Relaxed structures from a DFT study of Al(Me-amd)I adsorbed on Al-terminated NiAl(100)

They can include metastable forms and reference structures, such as a clean host or a free molecule. Learned potentials proposed many of the starting structures, and made any amorphous part.

A slab (Al49C4H9IN2Ni36), relaxed in rev-vdW-DF2 with the first 48 atoms held:
101
Lattice="10.3862 0 0 -3.9947 9.5872 0 0 0 27.5" pbc="T T F"
Al 1.997 0.4 6
Al 5.992 1.198 6
Al -0.399 1.997 6
Al 3.595 2.796 6
Al 7.59 3.595 6
Al 1.198 4.394 6
Al 5.193 5.193 6
Al -1.198 5.992 6
Al 2.796 6.791 6
Al 6.791 7.59 6
Al 0.399 8.389 6
Al 4.394 9.188 6
Ni 0 0 7.44
Ni 3.995 0.799 7.44
Ni 7.989 1.598 7.44
Ni 1.598 2.397 7.44
Ni 5.593 3.196 7.44
Ni -0.799 3.995 7.44
Ni 3.196 4.794 7.44
Ni 7.19 5.593 7.44
Ni 0.799 6.392 7.44
Ni 4.794 7.19 7.44
Ni -1.598 7.989 7.44
Ni 2.397 8.788 7.44
Al 1.997 0.4 8.881
Al 5.992 1.198 8.881
Al -0.399 1.997 8.881
Al 3.595 2.796 8.881
Al 7.59 3.595 8.881
Al 1.198 4.394 8.881
Al 5.193 5.193 8.881
Al -1.198 5.992 8.881
Al 2.796 6.791 8.881
Al 6.791 7.59 8.881
Al 0.399 8.389 8.881
Al 4.394 9.188 8.881
Ni 0 0 10.321
Ni 3.995 0.799 10.321
Ni 7.989 1.598 10.321
Ni 1.598 2.397 10.321
Ni 5.593 3.196 10.321
Ni -0.799 3.995 10.321
Ni 3.196 4.794 10.321
Ni 7.19 5.593 10.321
Ni 0.799 6.392 10.321
Ni 4.794 7.19 10.321
Ni -1.598 7.989 10.321
Ni 2.397 8.788 10.321
Al -1.184 5.997 11.738
Al 1.992 0.418 11.766
Al 5.984 1.214 11.772
Al -0.407 1.989 11.757
Al 3.609 2.83 11.803
Al 7.58 3.569 11.763
Al 1.23 4.41 11.762
Al 5.187 5.166 11.799
Al 2.808 6.776 11.766
Al 6.768 7.579 11.764
Al 0.386 8.399 11.767
Al 4.397 9.18 11.766
Ni -0.769 4.011 13.148
Ni 1.576 2.438 13.202
Ni 7.239 5.549 13.165
Ni 0.83 6.406 13.23
Ni -1.643 7.985 13.174
Ni 2.383 8.782 13.165
Ni 4.007 0.838 13.258
Ni 7.965 1.556 13.26
Ni 4.756 7.176 13.282
Ni 6.378 9.58 13.252
Ni 5.631 3.123 13.394
Ni 3.195 4.876 13.385
Al 1.966 0.423 14.59
Al -0.401 2.031 14.583
Al 3.555 2.806 14.635
Al 7.672 3.592 14.591
Al 1.162 4.414 14.624
Al 5.273 5.194 14.614
Al -1.191 5.98 14.578
Al 6.817 7.541 14.594
Al 0.241 8.37 14.595
Al 4.446 9.185 14.639
Al 6.017 1.069 14.722
Al 2.76 6.917 14.726
C 3.647 9.034 16.513
N 6.455 0.455 16.572
N 2.922 7.655 16.574
Al 1.21 8.562 16.887
H 7.402 2.228 17.329
H 4.462 6.365 17.335
H 5.631 2.151 17.504
H 2.789 5.776 17.509
H 9.101 0.623 17.578
C 6.556 1.556 17.556
C 3.425 6.673 17.561
H 5.433 8.479 17.588
C 4.626 9.223 17.657
H 6.658 1.188 18.588
H 3.381 7.055 18.591
H 4.171 9.143 18.659
I 0.373 8.411 19.277

A slab (Al49C4H9IN2Ni36), relaxed in rev-vdW-DF2 with the first 48 atoms held:
101
Lattice="10.3862 0 0 -3.9947 9.5872 0 0 0 27.5" pbc="T T F"
Al 1.997 0.4 6
Al 5.992 1.198 6
Al -0.399 1.997 6
Al 3.595 2.796 6
Al 7.59 3.595 6
Al 1.198 4.394 6
Al 5.193 5.193 6
Al -1.198 5.992 6
Al 2.796 6.791 6
Al 6.791 7.59 6
Al 0.399 8.389 6
Al 4.394 9.188 6
Ni 0 0 7.44
Ni 3.995 0.799 7.44
Ni 7.989 1.598 7.44
Ni 1.598 2.397 7.44
Ni 5.593 3.196 7.44
Ni -0.799 3.995 7.44
Ni 3.196 4.794 7.44
Ni 7.19 5.593 7.44
Ni 0.799 6.392 7.44
Ni 4.794 7.19 7.44
Ni -1.598 7.989 7.44
Ni 2.397 8.788 7.44
Al 1.997 0.4 8.881
Al 5.992 1.198 8.881
Al -0.399 1.997 8.881
Al 3.595 2.796 8.881
Al 7.59 3.595 8.881
Al 1.198 4.394 8.881
Al 5.193 5.193 8.881
Al -1.198 5.992 8.881
Al 2.796 6.791 8.881
Al 6.791 7.59 8.881
Al 0.399 8.389 8.881
Al 4.394 9.188 8.881
Ni 0 0 10.321
Ni 3.995 0.799 10.321
Ni 7.989 1.598 10.321
Ni 1.598 2.397 10.321
Ni 5.593 3.196 10.321
Ni -0.799 3.995 10.321
Ni 3.196 4.794 10.321
Ni 7.19 5.593 10.321
Ni 0.799 6.392 10.321
Ni 4.794 7.19 10.321
Ni -1.598 7.989 10.321
Ni 2.397 8.788 10.321
Al -0.416 1.971 11.739
Al 1.216 4.441 11.718
Al 2.785 6.784 11.736
Al 4.389 9.183 11.733
Al 2.001 0.384 11.769
Al 5.976 1.222 11.794
Al 3.644 2.808 11.789
Al 7.571 3.573 11.804
Al 5.219 5.159 11.787
Al -1.212 6.01 11.798
Al 6.804 7.566 11.769
Al 0.37 8.419 11.783
Ni 1.592 2.451 13.037
Ni -0.743 3.973 13.109
Ni 4.771 7.17 13.133
Ni 8.002 1.551 13.243
Ni 0.775 6.453 13.242
Ni 2.396 8.791 13.157
Ni 6.365 9.563 13.211
Ni 3.941 0.865 13.338
Ni 3.216 4.795 13.265
Ni 7.236 5.519 13.294
Ni -1.631 7.994 13.351
Ni 5.619 3.171 13.46
Al 1.186 4.456 14.527
Al 2.809 6.829 14.533
Al 1.917 0.443 14.614
Al -0.32 1.997 14.624
Al 5.195 5.23 14.634
Al 6.721 7.55 14.592
Al 0.413 8.428 14.627
Al 4.391 9.14 14.579
Al 6.006 1.128 14.652
Al 3.448 2.823 14.725
Al 7.737 3.516 14.731
Al -1.191 6.005 14.752
N 1.103 1.52 16.058
C 2.042 2.656 16.388
N 1.212 3.955 16.432
Al -0.806 4.139 16.602
H 10.139 0.128 16.902
H 2.888 5.138 17.059
C 0.51 0.85 17.247
H 1.298 5.942 17.169
C 1.823 4.984 17.312
H 3.296 1.405 17.606
C 2.797 2.383 17.687
H 1.264 0.294 17.825
H 0.01 1.572 17.913
H 3.589 3.126 17.853
H 1.741 4.707 18.373
H 2.152 2.366 18.581
I -1.42 4.083 19.089

A slab (Al49C4H9IN2Ni36), relaxed in rev-vdW-DF2 with the first 48 atoms held:
101
Lattice="10.3862 0 0 -3.9947 9.5872 0 0 0 27.5" pbc="T T F"
Al 1.997 0.4 6
Al 5.992 1.198 6
Al -0.399 1.997 6
Al 3.595 2.796 6
Al 7.59 3.595 6
Al 1.198 4.394 6
Al 5.193 5.193 6
Al -1.198 5.992 6
Al 2.796 6.791 6
Al 6.791 7.59 6
Al 0.399 8.389 6
Al 4.394 9.188 6
Ni 0 0 7.44
Ni 3.995 0.799 7.44
Ni 7.989 1.598 7.44
Ni 1.598 2.397 7.44
Ni 5.593 3.196 7.44
Ni -0.799 3.995 7.44
Ni 3.196 4.794 7.44
Ni 7.19 5.593 7.44
Ni 0.799 6.392 7.44
Ni 4.794 7.19 7.44
Ni -1.598 7.989 7.44
Ni 2.397 8.788 7.44
Al 1.997 0.4 8.881
Al 5.992 1.198 8.881
Al -0.399 1.997 8.881
Al 3.595 2.796 8.881
Al 7.59 3.595 8.881
Al 1.198 4.394 8.881
Al 5.193 5.193 8.881
Al -1.198 5.992 8.881
Al 2.796 6.791 8.881
Al 6.791 7.59 8.881
Al 0.399 8.389 8.881
Al 4.394 9.188 8.881
Ni 0 0 10.321
Ni 3.995 0.799 10.321
Ni 7.989 1.598 10.321
Ni 1.598 2.397 10.321
Ni 5.593 3.196 10.321
Ni -0.799 3.995 10.321
Ni 3.196 4.794 10.321
Ni 7.19 5.593 10.321
Ni 0.799 6.392 10.321
Ni 4.794 7.19 10.321
Ni -1.598 7.989 10.321
Ni 2.397 8.788 10.321
Al 6.003 1.216 11.732
Al 7.584 3.601 11.744
Al 5.187 5.205 11.749
Al 1.982 0.37 11.8
Al -0.387 1.968 11.768
Al 3.572 2.794 11.763
Al 1.216 4.389 11.763
Al -1.2 6.004 11.772
Al 2.794 6.784 11.752
Al 6.807 7.631 11.787
Al 0.373 8.361 11.756
Al 4.424 9.2 11.763
Ni 4.024 0.769 13.136
Ni 2.393 8.817 13.096
Ni 8.011 1.602 13.233
Ni 5.544 3.198 13.205
Ni -0.77 3.972 13.159
Ni 7.178 5.653 13.226
Ni 4.809 7.211 13.22
Ni 1.564 2.373 13.268
Ni 3.207 4.803 13.283
Ni 0.78 6.362 13.255
Ni -0.016 0.054 13.427
Ni -1.577 7.902 13.437
Al 7.484 3.593 14.49
Al 2.079 0.406 14.622
Al 5.983 1.182 14.576
Al 3.61 2.734 14.598
Al 1.268 4.393 14.619
Al 5.177 5.207 14.588
Al 2.785 6.862 14.559
Al 0.476 8.405 14.58
Al 4.309 9.203 14.614
Al -0.417 2.107 14.722
Al -1.151 5.845 14.698
Al 6.76 7.594 14.661
C 0.506 4.232 16.513
N -0.234 2.881 16.58
N -0.65 5.258 16.59
Al 8.431 3.818 16.787
I 5.914 6.422 17.12
H 0.379 7.017 17.253
H 1.252 1.548 17.37
H 9.945 1.017 17.531
H 2.306 3.637 17.534
H 2.021 5.379 17.542
C -0.483 6.383 17.532
H -1.387 7.008 17.49
C 0.225 1.894 17.583
C 1.521 4.403 17.628
H 0.192 2.285 18.611
H 1.091 4.328 18.643
H -0.348 6.046 18.571
